Within r²SCAN with half a core hole, an O atom (neighbours Ga at 1.88 Å (which has 4 O), Zn at 1.99 Å (4 O), Zn at 2.11 Å (4 O), In at 2.26 Å (5 O); 1.75 Å from the defect) at an O vacancy (charge +2; the missing O was bonded to 1 In and 2 Zn; nearest metals In at 2.2 Å, Zn at 2.4 Å, Zn at 2.5 Å, Ga at 2.7 Å and Ga at 2.8 Å) in amorphous InGaZnO4 (1 eV broadening, energy scale calibrated to ZnO's measured peak) (remark: not checked against measurements; a learned potential made the glass) is found to have a peak cross-section of the O K-edge absorption (1st of 3 peaks) of 1.45 Mb, a peak cross-section of the O K-edge absorption (2nd of 3 peaks) of 0.70 Mb and a peak cross-section of the O K-edge absorption (3rd of 3 peaks) of 0.57 Mb.